Simulation summary

Hf3Ru4Zn (R-3m) (+3% biaxial strain in the (0001) plane) was studied in SevenNet-0 (machine-learned potential), where its volume equals 16.7 A^3/atom.
HgGaBr4 (P-1) (+4.5% biaxial strain in the (001) plane) was studied in HSE06+D3, where its volume equals 36.0 A^3/atom.